{"formula": "Cs3Hg2F7", "sg": "I4/mmm", "xc": "DFT-r2SCAN", "distance to the next valence band [eV]": 0.00}
{"formula": "NaPbIF2", "sg": "Cmcm", "xc": "DFT-r2SCAN", "distance to the next valence band [eV]": 0.00}
{"formula": "RbInSnAs2", "sg": "C2/m", "xc": "r²SCAN+rVV10", "distance to the next valence band [eV]": 0.98}
{"formula": "C26H20B2F8N8Pd", "sg": "P-1", "xc": "r²SCAN+rVV10", "distance to the next valence band [eV]": 0.13}
{"formula": "Cs2Li2HfS4", "sg": "C2/m", "xc": "DFT-r2SCAN", "distance to the next valence band [eV]": 0.04}
{"formula": "ordered In0.5Al0.5Cl2", "sg": "Pnma", "xc": "r²SCAN+rVV10", "distance to the next valence band [eV]": 0.00}
{"formula": "CsGeClF2", "sg": "P2_1/m", "xc": "r²SCAN+rVV10", "distance to the next valence band [eV]": 0.12}
{"formula": "C8H5F3N2O", "sg": "P-1", "xc": "r²SCAN+rVV10", "distance to the next valence band [eV]": 0.42}